First-principles data

When a freestanding 0.62-nm-diameter nanowire oriented along the [110] direction of Al2 Sc1 (No. 227) (modeled as a periodic Al6Sc3 cell of 9 atoms) is calculated with RPBE on rescaled r²SCAN geometries (remark: this method missed its lab check on elements' work functions), the Φ is 3.47 eV.
When I adsorbed on clean Rh(100), coverage 0.9 nm⁻² (cell area 1.15 nm²) is calculated with RPBE//r²SCAN+rVV10 (remark: r2SCAN+rVV10 missed its lab check on level shifts), the electron work function is 4.65 eV and the shift in work function (ΔΦ) caused by the surface modification is -0.27 eV.
When a freestanding 3.96 nm thick membrane with (010) surface orientation, made of Si2 Zr1 (No. 63) (26-atomic-layer slab, Si-terminated on both sides, unrelaxed spacing of 2.14 Å to the subsurface Zr layer) is calculated with PBEsol on rescaled r²SCAN geometries (remark: this method missed its lab check on elements' work functions), the Φ is 5.30 eV.
We ran r²SCAN on a freestanding 0.95-nm-diameter nanowire oriented along the [2-1-10] direction of Al3 Ir1 (No. 194) (modeled as a periodic Al15Ir5 cell of 20 atoms) (remark: this method missed its lab check on elements' work functions) and found that its Φ is 4.42 eV.
We ran rev-vdW-DF2 on an adlayer of atomic C on Al-terminated D023-ZrAl3(110) (1.47 nm² cell) and found that its work function at a coverage of 0.7 per nm² is 4.21 eV and its Δq_Bader per adsorbate (mean, negative for electron gain) at 0.7 nm⁻² is -3.15 e.
We ran PBEsol on rescaled r²SCAN geometries on a freestanding 1.07-nm-diameter nanowire oriented along the [001] direction of Ir1 Si1 (No. 62) (modeled as a periodic Ir20Si20 cell of 40 atoms) (remark: this method missed its lab check on elements' work functions) and found that its Φ is 4.85 eV.
We ran RPBE//r²SCAN+rVV10 on initially bare Ag(111), after adsorbing 6.9 O per nm² (0.86 nm² cell) (remark: a rebuilt layer, which a real surface needn't reach; r2SCAN+rVV10 missed its lab check on level shifts) and found that its electron work function is 4.74 eV and its shift in work function (ΔΦ) caused by the surface modification is 0.48 eV.
We ran r²SCAN on a freestanding 0.98 nm thick membrane with (0001) surface orientation, made of N1 Ta2 (No. 164) (6-atomic-layer slab, Ta-terminated on both sides, unrelaxed spacing of 1.26 Å to the subsurface N layer) (remark: this method missed its lab check on elements' work functions) and found that its Φ is 4.94 eV.
We ran r²SCAN on a free-standing 1.3 nm thick (110) film of Al3Sc (Pm-3m) (9 atomic layers, both faces Al-terminated, with 4.2 Cl atoms/nm² adsorbed in an ordered layer on the top face) (remark: this method missed its lab check on elements' work functions) and found that its average work function of the top and bottom surfaces is 4.24 eV.
We ran rev-vdW-DF2 on an adlayer of AlCl on Al/Cu-terminated η2-CuAl(001) (axes b < c < a) (1.23 nm² cell) and found that its work function at a coverage of 0.8 per nm² is 4.32 eV, its work function at a coverage of 1.6 per nm² is 4.83 eV, its Δq_Bader per adsorbate (mean, negative for electron gain) at 1.6 nm⁻² is -0.04 e, its work function at a coverage of 2.4 per nm² is 4.83 eV, its Δq_Bader per adsorbate (mean, negative for electron gain) at 2.4 nm⁻² is -0.07 e and its work function at a coverage of 3.2 per nm² is 5.30 eV.
When a free-standing 1.08 nm thick (0001) film of Os (P63/mmc) (5 atomic layers, with 7.7 N atoms/nm² adsorbed in an ordered layer on the top face) is calculated with r²SCAN (remark: this method missed its lab check on elements' work functions), the average work function of the top and bottom surfaces is 5.67 eV.
When I adsorbed on clean Nb(110), coverage 6.5 nm⁻² (cell area 0.92 nm²) is calculated with RPBE//r²SCAN+rVV10 (remark: r2SCAN+rVV10 missed its lab check on level shifts), the electron work function is 3.65 eV and the shift in work function (ΔΦ) caused by the surface modification is -0.73 eV.